Simulation summary

We ran DFT (LDA) on monoclinic Ge8S4TeSe3 [Cm] (remark: doubtful: it includes the strain energy of another functional's geometry) and found that its energy of mixing from Ge2SSe and Ge2STe in the Pmc21 structure is 6.638 meV/atom.